Calculated properties

crystal & symmetry & system & functional & result \\
\hline
monoclinic tristrontium tungstate & No. 14 & - & r2SCAN & formation energy per atom -3.00 eV per atom \\
rhombohedral FeAl3O6 (2-1-13) surface & No. 146 & - & r2SCAN & surface energy per unit area 1.84 J/m^2 \\
orthorhombic Mg2TaN3 & No. 63 & - & r2SCAN & density 6.14 g cm⁻³; formation energy ΔE_cp relative to the most competing phases 23 meV per atom; cohesive energy of the solid 5.59 eV per atom \\
Sc11Ge10 & I4/mmm & - & r2SCAN & shear modulus 57 GPa; tensile modulus 142 GPa \\
tetragonal Mg3CdSe4 & No. 121 & substitutional As impurity at the Se site & the study of a defect (r2SCAN+rVV10, along one configuration coordinate) & RT width of the acceptor PL band 0.38 eV; HR factor of the defect 15.1 \\
monoclinic Na12(CN2)5 & No. 12 & - & r2SCAN & bulk elastic modulus 32 GPa \\
Mn3Pt7Au2 & C2221 & - & r2SCAN & bulk elastic modulus 201 GPa \\
tetragonal NbV3Re4 (112) surface & No. 139 & - & r2SCAN & electron work function 4.26 eV \\
AlTiO3 & R32 & - & HSE06 & calculated energy gap 1.23 eV \\
orthorhombic Li3W2N5 & No. 36 & - & r2SCAN+rVV10 & total magnetic moment per atom 0.00 μB/atom \\
rhombohedral CsAsS & No. 148 & - & HSE06 & calculated energy gap 1.92 eV \\
Cr3Si-type Mo3Al (110) surface & - & - & PBEsol & surface energy per unit area 3.16 J/m^2 \\
monoclinic LaMoO4 & No. 15 & - & r2SCAN+U & shear modulus 55 GPa; tensile modulus 144 GPa \\
OsZnSi & Fdd2 & - & r2SCAN & bulk elastic modulus 228 GPa \\
orthorhombic BaLaY4O8 & No. 31 & - & PBEsol & calculated energy gap 0.00 eV \\
monoclinic LiCa5V3O9 & No. 8 & - & HSE06 & density 3.95 g cm⁻³; formation energy ΔE_cp relative to the most competing phases 66 meV per atom \\
Cd5(OH)S4Cl & P21/m & - & HSE06+D3 & total magnetic moment per atom 0.00 μB/atom \\
Li2Sn3O7 & Pnma & - & r2SCAN+rVV10 & formation energy per atom -1.92 eV per atom \\
rhombohedral Ba4CuZn3Si19 (10-14) surface & No. 161 & - & r2SCAN & surface energy per unit area 0.92 J/m^2 \\
hexagonal Sc2Ni3Ga & No. 194 & - & PBEsol & V/N 13.9 Å³/atom \\
cubic BiP7 (100) surface & No. 198 & - & r2SCAN & surface energy per unit area 0.18 J/m^2 \\
orthorhombic K2VSbS5 & No. 62 & - & r2SCAN+rVV10 & shear modulus 9 GPa; tensile modulus 22 GPa \\
tetragonal Li8BaPt4 & No. 139 & - & r2SCAN & V/N 16.8 Å³/atom \\
hexagonal In2Ta3S6 (0001) surface & No. 189 & - & r2SCAN+rVV10 & surface energy per unit area 0.16 J/m^2 \\